Simulation summary

## hcp Ru(0001) / 7 atomic planes of bcc Mo(110) / hcp Ru(0001) junction, listed from the bottom up, matched at 15:14:15 surface cells, strained by up to 1.8%, each crystal's close-packed rows turned from the last one's by 11° then 11°
DFT-r2SCAN results
remark: an idealized interface
areal Bader charge density of the bottom Ru: -3.1 e/nm²
Q_Bader/A of the Mo: 6.2 e/nm²
upper ruthenium net Bader charge per unit area: -3.1 e/nm²

## hcp Ru(0001) / N-terminated NaCl-structure TiN(111) / hcp Ru(0001) heterostructure, the TiN being 7 atomic planes thick, listed from the bottom up, matched at 9:7:9 surface cells, strained by up to 1.6%, each crystal's close-packed rows turned from the last one's by 19° then 19°
DFT-r2SCAN results
remark: an idealized interface
areal Bader charge density of the bottom Ru: 4.6 e/nm²
Bader charge per area on the TiN (positive = electron deficit): -9.2 e/nm²
upper ruthenium net Bader charge per unit area: 4.6 e/nm²